Simulation summary

## the reaction cyclo[C(CH(CH3)2)CHCH2C(CH3)CHCH]* → cymene* + H* on Ru(0001), cymene: p-cymene
harmonic transition-state theory on rev-vdW-DF2 results
remark: this method missed its lab check on barriers
log10 k_fwd (s⁻¹) at 200 °C: 10.2
log10 k_fwd (s⁻¹) at 300 °C: 10.8
log10 k_fwd (s⁻¹) at 400 °C: 11.2
log10 of the reverse rate coefficient in s⁻¹ per surface site at 300 °C, for unit coverages of the reacting species: 3.3

## surface step CH3N(ads) → CH3(ads) + N(ads) on CsCl-structured RuSi(110) with mixed Ru/Si termination
harmonic transition-state theory on optB88-vdW//rev-vdW-DF2 results
remark: the same calculation in rev-vdW-DF2 missed its lab check on barriers
log10 k_fwd (s⁻¹) at 200 °C: -6.1
log10 k_fwd (s⁻¹) at 300 °C: -2.7
log10 k_fwd (s⁻¹) at 400 °C: -0.3
log10 of the reverse rate coefficient in s⁻¹ per surface site at 300 °C, for unit coverages of the reacting species: 2.3

## CH3O(ads) → HCHO(ads) + H(ads) on NiSi(111) with mixed Ni/Si termination
harmonic transition-state theory on rev-vdW-DF2 results
remark: this method missed its lab check on barriers
log10 k_fwd (s⁻¹) at 200 °C: -2.8
log10 k_fwd (s⁻¹) at 300 °C: -0.2
log10 k_fwd (s⁻¹) at 400 °C: 1.7
log10 of the reverse rate coefficient in s⁻¹ per surface site at 300 °C, for unit coverages of the reacting species: -0.9

## decomposition of adsorbed CF3C(O)2CHC(CF3)O to adsorbed CHC(CF3)O and adsorbed CF3C(O)O on the Rh(211) surface
harmonic transition-state theory on rev-vdW-DF2 results
remark: this method missed its lab check on barriers
log10 k_fwd (s⁻¹) at 200 °C: 7.9
log10 k_fwd (s⁻¹) at 300 °C: 8.9
log10 k_fwd (s⁻¹) at 400 °C: 9.7
log10 of the reverse rate coefficient in s⁻¹ per surface site at 300 °C, for unit coverages of the reacting species: -2.2